DFT results

| formula | space group | system | functional | remark | result |
|---|---|---|---|---|---|
| amorphous InGaZnO4 of low density (5.53 g/cm³) | - | O atom (bonded to 1 In, 1 Ga and 1 Zn; 3.02 Å from the defect) at an O vacancy holding one H (charge -1; as H on metal; the missing O was bonded to 1 Ga and 2 Zn; nearest metals Zn at 1.8 Å, Zn at 2.5 Å, Ga at 2.7 Å, Zn at 3.4 Å and Ga at 3.8 Å) | r²SCAN | such values missed their lab check; a learned potential made the glass; metals trap two of the electrons, and in HSE06 such forms are almost never as stable as charge +1 | ¹⁷O NMR quadrupolar coupling parameter C_Q 4.69 MHz; η$_Q$ 0.28 |
| H$_2$SO$_4$-mediated Si–O bond scission in the SiO$_2$ model cluster Si(OH)$_2$F-OSiH$_3$ in water | - | associative mechanism, 3 additional explicit waters, preformed etchant complex at 1 mol/L | ωB97M-V/SMD//B3LYP-D4 | this method missed its lab check | electronic energy of the reactant complex relative to the isolated reactants -46.2 kJ/mol; electronic energy change from the separated reactants to the first transition state (forming the Si-O bond) -29.8 kJ/mol; electronic energy of intermediate 1 (adduct) referenced to the infinitely separated reactants -33.3 kJ/mol; electronic energy ΔE of the second TS (transfer of H) measured from the separated reactants 3.5 kJ/mol; E$_{elec}$ rel. to isolated reactants (2nd intermediate, adduct) -11.5 kJ/mol; TS3 electronic energy (Si-O bond breaks, vs. free reactants) -5.0 kJ/mol |
| surface reaction AlF$_2$* → AlF* + F* on the Al-terminated γ-TiAl(110) surface | - | - | r²SCAN+rVV10//rev-vdW-DF2 | this method puts whole depositions too far uphill; the slab's lower magnetic state isn't used | energy change of the surface reaction, each species adsorbed on its own 0.50 eV |
| quartz (silicon dioxide) | P3$_2$21 | substitutional magnesium impurity at the silicon site next to a substitutional phosphorus impurity at the silicon site (Mg$_\text{Si}$–P$_\text{Si}$), charge 0, spin 1/2, about C1 symmetry, nucleus: P with 4 O at 1.48 to 1.55 Å, part of the defect, 4.16 Å from the atom with the most spin | HSE | HSE06, which gave the structure, may spread the hole too far | integrated spin magnetization in the atom's Voronoi volume 0.000 electrons |
| the aqueous oxidation of the Si-Si bond of SiH2(OH)-SiH3 (a cluster model of silicon) by HO2⁻ | - | 3 further explicit waters, etchant at 1 mol/L, multistep oxidation | LC-ωPBE-D3(BJ)/SMD//B3LYP-D4 | this method missed its lab check | complexation free energy at 25 °C (reactant complex minus separated reactants) -10.0 kJ/mol; ΔG‡(TS1) vs. separated reactants (Si–O formation, 25 °C) 21.8 kJ/mol; G$_{rel}$ of the intermediate (adduct, 25 °C, separated reactants as reference) 0.3 kJ/mol; ΔG(TS2) vs. separated reactants (Si–O formation, Si–Si and O–O scission, H transfer, 25 °C) 41.8 kJ/mol; Gibbs free energy change from the separated reactants to the product complex at 25 °C -530.3 kJ/mol |
| reaction step c-C5H5* → CHCHCHCHCH* over Mo(110) | - | - | harmonic transition-state theory on r²SCAN+rVV10//rev-vdW-DF2 | the same calculation in rev-vdW-DF2 missed its lab check on barriers | log₁₀ of the forward rate constant k$_f$ (s⁻¹) at 200 °C 6.6; log₁₀ of the forward rate constant k$_f$ (s⁻¹) at 300 °C 7.7; log₁₀ of the forward rate constant k$_f$ (s⁻¹) at 400 °C 8.4; log10(k_−1/s⁻¹), reverse step, T = 300 °C 2.0 |
| In-Zn-O in the amorphous phase (In:Zn at. ratio 1:2) | - | O atom (bonded to 2 In and 2 Zn; to 3 In and 2 Zn without the defect; 3.41 Å from the defect) at an O vacancy (charge +2; the missing O was bonded to 4 In; nearest metals In at 2.4 Å, In at 2.4 Å, In at 2.5 Å, In at 2.7 Å and Zn at 3.0 Å) | r²SCAN | not checked against measurements; a learned potential made the glass; the structure isn't a minimum in HSE06; without the cell's charged background, about 0.2 eV higher per unit of positive charge; with the core hole its sign may differ | O 1s BE shift (initial state only) vs. mean O BE of the defect-free film 0.00 eV; initial-state ΔBE(O 1s) vs. the same atom without the defect -0.25 eV |
| V_O in the a-SiO$_2$/W(110) stack (two W(110) electrodes, O excess of 1.8 nm⁻²) | - | interface 2, a-SiO$_2$ side, 9.8 Å from the electrode's surface plane, site bonded to 2 Si, 8.8×10¹³ /cm² | LAK | one site in one model | charge state adopted at the electrode's Fermi energy 0.00 e; electrons donated by the defect to the electrode (Bader) 0.01 |
| gaseous Nb(vinyl)Cl4 | - | name: tetrachloro(vinyl)niobium | ωB97M-V without VV10//ωB97X-D3(BJ) | - | μ 1.63 D |
| bare (110) face of tungsten | - | inhibitor layer of octylphosphonic acid (bound by OctPO3H2 → PC8H18O3* + ½ H2), lateral cell area: 1.48 nm² | rev-vdW-DF2//r²SCAN+rVV10 | r2SCAN+rVV10 missed its lab check on layers' densities and losses; its electronic state is in doubt | saturation density of molecules, until sites are exhausted or further molecules bind over 2.0 eV more weakly than the first 5.4 molecules per nm² |
| amorphous Si$_3$N$_4$ surface with 4.3 NH$_2$ nm⁻² and 4.3 NH nm⁻² | - | reaction N-H* + MoOF4 → N-MoF4(OH)*, lateral cell area: 1.16 nm² | r²SCAN+rVV10 | not checked against measurements; its edge-sharing tetrahedra may be unusually reactive; one patch of a glass that a learned potential made; the slab has a lower form | E(adsorbed products) − E(separated reactants) -0.33 eV |
| monoclinic HfO2(010) between Mo(110) electrodes with 5.6 more O per nm² | - | Hf atom (bonded to 6 O at 2.04 to 2.31 Å; 2.7 Å into the monoclinic HfO2(010) from the electrode's outer plane) in a stack | r²SCAN ΔSCF | atoms' shifts narrowly missed their lab check; one small model of the interface; a final state screened by an electron from the metal, up to 1 eV under the poorly screened one; the oxide's binding energies are probably too high | offset of the solid's Fermi-referenced Hf 4f binding energy from the vacuum-referenced Hf 4f ionization energy of gaseous HfF$_4$ -9.06 eV |